BeP2 [C2/c], interstitial Be diffusion, ion charge: 2, path: the easiest by r2SCAN on a learned potential's paths -> activation barrier for hopping 0.55 eV
Cu2GeSe3 [Cc], interstitial Se, in the growth that favours it most by r2SCAN with HSE06 band edges (remark: further charges may be stable) -> formation energy in the 0 charge state with the Fermi level at the valence band maximum 2.46 eV, formation energy in the -2 charge state with the Fermi level at the valence band maximum 4.23 eV
C8H14ClGaN6S2 [P-1], missing H atom (v_H), 2i site, fractional coordinates 0.22, 0.23, 0.76, in equilibrium with the competing phases the host would decompose into by r2SCAN+rVV10 with HSE06 band edges -> defect formation energy at mid-gap 0.83 eV
TlAgS [Pnma], (001) slab, Ag-terminated, with S beneath, from the bulk band edges by hybrid DFT (HSE06) -> VBM depth below vacuum 4.19 eV